{"formula": "Ru4RhAl5", "sg": "#123", "xc": "r²SCAN", "width of hyperbolic range [eV]": 0.00, "mean interband ε2 from 800 to 2500 nm": 11}
{"formula": "SrMg9Ga3", "sg": "#12", "xc": "r²SCAN", "width of hyperbolic range [eV]": 0.00, "mean interband ε2 from 800 to 2500 nm": 65}
{"formula": "La2Mg2Ru", "sg": "#15", "xc": "r²SCAN", "width of hyperbolic range [eV]": 0.00, "mean interband ε2 from 800 to 2500 nm": 37}
{"formula": "La2Pd3Zn2", "sg": "#63", "xc": "r²SCAN", "width of hyperbolic range [eV]": 0.00, "mean interband ε2 from 800 to 2500 nm": 43}
{"formula": "Ba2Ag15Ga2", "sg": "#166", "xc": "r²SCAN", "width of hyperbolic range [eV]": 0.00, "mean interband ε2 from 800 to 2500 nm": 51}
{"formula": "BaCa5Au6", "sg": "#10", "xc": "r²SCAN", "width of hyperbolic range [eV]": 0.00, "mean interband ε2 from 800 to 2500 nm": 17}
{"formula": "Sc2CoNiGa4", "sg": "#38", "xc": "r²SCAN", "width of hyperbolic range [eV]": 0.00, "mean interband ε2 from 800 to 2500 nm": 26}
{"formula": "BaPtSi", "sg": "#14", "xc": "r²SCAN", "width of hyperbolic range [eV]": 0.00, "mean interband ε2 from 800 to 2500 nm": 24}
{"formula": "PtIn4", "sg": "I4/mmm", "xc": "r²SCAN", "width of hyperbolic range [eV]": 0.00, "mean interband ε2 from 800 to 2500 nm": 31}
{"formula": "Ca2Ru2As2N", "sg": "#12", "xc": "r²SCAN", "width of hyperbolic range [eV]": 0.00, "mean interband ε2 from 800 to 2500 nm": 22}
{"formula": "BaNi2Ge2", "sg": "#63", "xc": "r²SCAN", "width of hyperbolic range [eV]": 0.00, "mean interband ε2 from 800 to 2500 nm": 23}
{"formula": "La2Ga3Ge4", "sg": "#64", "xc": "r²SCAN", "width of hyperbolic range [eV]": 0.15, "mean interband ε2 from 800 to 2500 nm": 55}